Calculated properties

## Ti substitution for Hf at the (110) twin boundary in m-HfO2, substituting on the most compressed Hf site, charge 0, one solute atom per 1.15 nm²
r²SCAN results
remark: not checked against measurements
segregation energy from a substitutional site in bulk HfO2 (negative if bound): -0.14 eV